Formula	Symmetry	Case	Method	Elastic constant C13 [GPa]	Elastic constant C33 [GPa]	Elastic constant C44 [GPa]	Poisson's ratio (Hill average)	Longitudinal speed of sound in a polycrystal [km/s]	Transverse speed of sound in a polycrystal [km/s]
Hf<sub>2</sub>PtNiGe<sub>2</sub>	R3m	at the lattice parameters of Ti<sub>2</sub>PtNiGe<sub>2</sub>	r2SCAN	167.9	382.8	93.78	0.326	5.302	2.696